Computed values

cleavage of the GeF(OH)–OH bond in gas-phase GeF(OH)2 / PBE0-D3(BJ)//ωB97X-D3(BJ) (remark: not checked against measurements) / bond dissociation energy at 0 K: 1.99 eV
the gas-phase dissociation CH2FO → HCOF + H, parent molecule: fluoromethoxy radical / PBE0-D3(BJ)//ωB97X-D3(BJ) (remark: not checked against measurements) / bond dissociation energy at 0 K: 0.55 eV
the gas-phase dissociation Mo(CO)5(N2) → Mo(CO)4(N2) + CO / B2GP-PLYP-D3(BJ)//ωB97X-D3(BJ) (remark: not checked against measurements) / bond dissociation energy at 0 K: 1.71 eV
gas-phase dissociation P(OEt)2 → P(OEt) + OEt / CCSD(T)//ωB97X-D3(BJ) (remark: not checked against measurements; a structure keeps a stray imaginary mode) / bond dissociation energy at 0 K: 3.59 eV
gas-phase dissociation HfEtCl → HfCl + C2H5 / r2SCAN-D4//ωB97X-D3(BJ) (remark: not checked against measurements; the spin-orbit correction may lower a closed shell slightly too much) / bond dissociation energy at 0 K: 2.90 eV
gas-phase dissociation TaCl5(SMe2) → TaCl4(SMe2) + Cl / ωB97M-V//ωB97X-D3(BJ) (remark: not checked against measurements) / bond dissociation energy at 0 K: 3.50 eV
the gas-phase dissociation BEtCl → BEt + Cl / B2GP-PLYP-D3(BJ)//ωB97X-D3(BJ) (remark: not checked against measurements) / bond dissociation energy at 0 K: 4.17 eV
cleavage of the ReO–NH2 bond in gas-phase ReO(NH2) / B2GP-PLYP-D3(BJ)//ωB97X-D3(BJ) (remark: not checked against measurements; a ground state's spin is unsure; lacks the spin-orbit correction) / bond dissociation energy at 0 K: 4.28 eV
reaction ZrOF2(g) → ZrF2(g) + O(g) / r2SCAN-D4//ωB97X-D3(BJ) (remark: not checked against measurements; a ground state's spin is unsure) / bond dissociation energy at 0 K: 7.47 eV
gas-phase dissociation SnF4(NMe3) → SnF4 + NMe3 / B2GP-PLYP-D3(BJ)//ωB97X-D3(BJ) (remark: not checked against measurements) / bond dissociation energy at 0 K: 1.54 eV
reaction TaCl3Br2(g) → TaCl3Br(g) + Br(g) / ωB97M-V//ωB97X-D3(BJ) (remark: not checked against measurements) / bond dissociation energy at 0 K: 2.72 eV
reaction Co(O)H2(g) → Co(O)H(g) + H(g) / ωB97M-V//ωB97X-D3(BJ) (remark: not checked against measurements; the double hybrid and the other functionals disagree; a species has a lower, rearranged form; the neutral has a lower form) / bond dissociation energy at 0 K: 1.38 eV
reaction RuI(CO)2(g) → Ru(CO)2(g) + I(g) / r2SCAN-D4//ωB97X-D3(BJ) (remark: not checked against measurements) / bond dissociation energy at 0 K: 2.95 eV
gas-phase dissociation HfCl4(NMe3) → HfCl3(NMe3) + Cl / B2GP-PLYP-D3(BJ)//ωB97X-D3(BJ) (remark: not checked against measurements) / bond dissociation energy at 0 K: 5.19 eV
the gas-phase dissociation MoCp2F → MoCpF + Cp / PBE0-D3(BJ)//ωB97X-D3(BJ) (remark: not checked against measurements) / bond dissociation energy at 0 K: 3.28 eV
the gas-phase dissociation SnOBr → SnBr + O / r2SCAN-D4//ωB97X-D3(BJ) (remark: not checked against measurements) / bond dissociation energy at 0 K: 3.56 eV